Calculated properties

* second intermediate in the aqueous oxidation of the Si-Si bond of Si(SiH3)F2-SiH3 (a cluster model of silicon) by HO2⁻, 6 further explicit waters, etchant at 1 mol/L, multistep oxidation; at this point: adduct: ωB97M-V/SMD//B3LYP-D4 WBI of the Si–Si bond to the leaving group 0.89, IAO charge on the central Si atom 1.18 e, IAO charge on the leaving Si 0.30 e, Si-O Wiberg bond order (new bond) 0.51